Crystal & Symmetry & Case & Method & Workfunction [eV] \\
\hline
Sc$_2$Nb$_2$N$_5$H & C2, monoclinic & (103) surface & r2SCAN & 3.09 \\